DFT results

We ran r2SCAN on MgSiB (R3m) and found that its Re(ε) at 633 nm is 4.4 and its ε$_2$ at 633 nm is 6.1.